Task: estimate the r2SCAN result for trigonal Zn2BeCdS4 (P3m1).
Answer: calculated Eg^dir 2.340 eV

Task: estimate the SCAN+rVV10 result for rhombohedral ZrTe2 (R-3m).
Answer: DOS within ~0.2 eV of EF 0.235 states/eV per atom and mean carrier speed at the Fermi energy 4.495 10⁵ m/s